[r2SCAN] RhPt₂Pd₈ (110) surface [C2/m], 11.2 Å thick layer: work function = 5.0 eV
[LDA] FeCo₂Al₈ (001) surface [Immm], 15.9 Å thick layer (remark: not the ground state): magnetic moment = 0.0 μB per atom
[HSE06] Zn₃Si₂GeP₆ [C2]: transverse speed of sound in a polycrystal = 3.918 km/s, elastic Debye temperature = 481.7 K
[HSE06] AuSb2S2 [P-1], Zn substituting for Au, 1 in 6 (remark: doubtful: it includes the strain energy of another functional's geometry): substitution energy = 0.2 eV
[PBEsol] Fe₃AlSi₂ (110) surface [P4/mmm], 7.8 Å thick layer: magnetic moment = 0.2 μB per atom
[vdW-DF-cx] Cd3Se2Te [Imm2], (010) surface, 19.8 Å film: electron affinity = 4.7 eV
[PET-MAD-S 1.6 (machine-learned potential)] IrSn₃Pb [Aem2]: volume = 24 Å³ per atom
[HSE06] Ga₄Al₂PAs₅ [R3], Se_As (site 2 of 3), 1/20 substitution (remark: doubtful: it includes the strain energy of another functional's geometry): substitution energy = 0.8 eV
[MACE-MPA-0+D3(BJ) (machine-learned potential)] Ga6TeSe2S3 [P3m1], Zn substituting for Ga (site 3 of 6), 1 in 18: substitution energy = 0.2 eV
[HSE06+D3(BJ)] NbVO5 [C2/m], Mo substituting for Nb, 1 in 6: computed widest gap near the Fermi level = 2.231 eV, computed gap between filled and empty levels = 1.494 eV, net spin moment of the cell = 1 μB, largest spin moment on one atom = 0.798 μB
[PET-OMat-S+D3(BJ) (machine-learned potential)] Ag2CdSnS3Se [Cm]: bulk modulus = 55 GPa
[r2SCAN] FePdNi₆ [P6̄m2], Co_Ni (site 1 of 2), 1/18 substitution: substitution energy = -0.1 eV